Calculated properties

* MgSc<sub>2</sub>O<sub>4</sub> in Fd-3m, no. 227: AFQMC on the volume (against r2SCAN) AFQMC volume correction -0.2 %
* α-beryllium hydride: AFQMC on the volume (against r2SCAN) AFQMC volume correction -0.8 %
* potassium cyanide in R3m, no. 160: AFQMC on the volume (against r2SCAN) AFQMC volume correction -2.8 %
* ZnCO3·5H2O in P1: AFQMC on the volume (against r2SCAN+rVV10) AFQMC volume correction 3.5 %